Crystal  System  Functional  Remark  Result
isolated slab with 3 metal-atom layers built from bulk P21/c Hf0.5Zr0.5O2 in the (101) orientation  alternating Hf/Zr atomic layers, clean surfaces  PBEsol on r2SCAN+rVV10 geometries  not checked against measurements; the film left that phase as it relaxed, and what it became depends on the search  absolute value of the vacuum-level discontinuity across the film 0.10 eV
substrate-free ZrO2 film 2 cation layers thick, cut parallel to the (001) plane of the tetragonal P42/nmc crystal  top and bottom surfaces each with 2 H2O added per 26 Å², Miller indices of the 3.6 × 3.6 × 5.2 Å cell  LDA on r2SCAN+rVV10 geometries  not checked against measurements; it may have no barrier to the lower form; sensitive to the arrangement of H; only metastable  absolute value of the vacuum-level discontinuity across the film 0.58 eV
isolated TiO2(001) slab of 6 cation planes built from the α-PbO2-like Pbcn phase  2×1 slab with H2O adsorbed on both sides, 3 per 50 Å² on each, indexed to a 4.5 × 5.5 × 4.9 Å cell  r2SCAN+rVV10  not checked against measurements; sensitive to the arrangement of H  absolute value of the vacuum-level discontinuity across the film 0.00 eV; ionisation energy change ΔIE from the bare film (bulk band-edge reference, two-face average) -0.85 eV